r2SCAN+D3(BJ)-ATM run on ordered Si0.5Ge0.5Cl2 (Pmn2_1) finished: V/N = 29 Å3/atom
GGA-PBEsol run on ordered Cs0.25K0.75H (I4/mmm) finished: V/N = 25 Å3/atom
PET-OMat-S+D3(BJ) (machine-learned potential) run on Pt1 S6 Te2 (C2/m) finished: V/N = 23 Å3/atom
HSEsol run on Mg1 Pb1 Y1 Zn2 (I-4m2) finished: V/N = 21 Å3/atom